| formula | case | method | remark | lower limit of log10 of the uptake rate on oxidised TiN over that on HfO2 (250 °C) | upper limit of log10 of the uptake rate on oxidised TiN over that on HfO2 (250 °C) |
|---|---|---|---|---|---|
| TiN(111) with a monolayer of O occupying the next N sites and an H:O ratio of 1:3 in that layer, versus amorphous HfO2 with 6.7 OH per nm² | initial uptake of MoO2Cl2 after the inhibitor butanethiol (100 Pa; a full layer wherever it stays), precursor at 10 Pa | transition-state theory on r2SCAN+rVV10 (no better than guessing on published processes) | this method missed its lab check on sticking probabilities; first steps on ideal surfaces, not a film's selectivity; one patch of a glass that a learned potential made; the limits are for a further step that takes 1 s or no time; this approach missed its lab check on selectivity; uptake on oxidised TiN is rough | -1.5 | 3.6 |